At the r2SCAN level, hexagonal tungstic oxide (space group No. 191) shows a B0 of 193 GPa. When WO3 (P21/c) is measured, the bulk modulus is 27 GPa.

At the r2SCAN level, hexagonal cobalt monosulfide (remark: In frozen waves, with the same functional and other k-points, the mode nearest to the one at 643i cm⁻¹ lies at 354i, so that frequency is doubtful) shows a B0 of 107 GPa.